First-principles data

Calculations on Ca on Hf's site next to Zr on Hf's site in monoclinic HfO2 [P21/c] (charge -1, spin 1/2, about C1 symmetry, nucleus: Hf with 7 O at 2.04 to 2.24 Å, 3.2 Å from the atom with the most spin) with r2SCAN on HSE06 geometries (remark: this charge is never the stable one; the isotropic part lacks core polarization) yield a ¹⁷⁷Hf Fermi contact hyperfine interaction of -6.32 MHz and a ¹⁷⁷Hf anisotropic hyperfine parameter b (A∥ = a + 2b) of -0.26 MHz.